Simulation summary

compound, symmetry, system, method, remark, result
Ga₄As₃Bi, Pmm2, -, CHGNet 0.3.0 (machine-learned potential), -, average volume per atom 25.9 Å^3/atom
Sn₄Cu₅Fe₄Ba, I4/mcm, -, PBE, -, average volume per atom 17.2 Å^3/atom
OsTiP, P-62m, -2% equibiaxial strain in (10-10), vdW-DF2, -, average volume per atom 14.6 Å^3/atom
FeRuPr₂Si₂, P-4m2, -, PBEsol, doubtful, average volume per atom 18.5 Å^3/atom
SiGe, Pmm2, -, PET-MAD-S 1.6 (machine-learned potential), -, average volume per atom 21.4 Å^3/atom
CuAlI4, -, "sheet, +1% biaxial strain in its plane", GLLB-SC, -, CBM effective mass 0.57 m_0
α-Sr₃P₂O₈, -, -, LDA, -, CBM effective mass 0.45 m_0
NaAlTe2, Amm2, -, r²SCAN+D3(BJ)-ATM, -, formation energy -0.56 eV/atom
FeCo2Si6, P-3m1, "+2% uniaxial strain along [0001], other dimensions held", PBE, -, mean density of states in a window of roughly ±0.2 eV centred on E_F 0.536 states/eV per atom
MoWSi₄, C2/m, -1.5% equibiaxial strain in (001), PBEsol, -, mean density of states in a window of roughly ±0.2 eV centred on E_F 0.086 states/eV per atom; total energy per atom referenced to zero strain 10.49 meV atom⁻¹; average in-plane stress (σ_xx + σ_yy)/2 (tensile > 0) -8.487 GPa
AgZn3, P-6m2, +3.6% biaxial strain in the (0001) plane, PBE+D4, doubtful, mean density of states in a window of roughly ±0.2 eV centred on E_F 0.249 states/eV per atom; avg. Fermi velocity v_F 10.67 10⁵ m/s; total energy per atom referenced to zero strain 17.44 meV atom⁻¹
Zn₂CdS₃, P3m1, -2.4% [1-100] uniaxial strain, r²SCAN, -, avg. transverse strain ε_T 0.761 %
ZnMgO₂, C2/m, -, PBE, -, formation energy -1.98 eV/atom
Al₂PSb, P3m1, -, PBEsol, -, formation energy -0.26 eV/atom
Al₂YLaO₆, Imm2, -, r²SCAN+rVV10, -, calculated E_g (direct) 4.643 eV
ZrHfCl₆, P312, under 6 GPa pressure, r²SCAN+rVV10, -, mean density of states in a window of roughly ±0.2 eV centred on E_F 0.667 states/eV per atom